Ta3In (space group P4/mmm) was studied in r²SCAN+rVV10, where its r2SCAN+rVV10 work of adhesion to MgO(001) equals 0.84 J/m2.